According to PBE, N_O (next to 2 Si and 1 Zn) in ZnSiO3 (#12) (1 in 18) has a lattice parameter a of 11.03 Å, a unit cell dimension b of 2.816 Å, a cell parameter along the c axis of 7.611 Å, an average of the 3 shortest interatomic distances from the doping site of 1.869 Å and a volume change per atom of 0.364 %.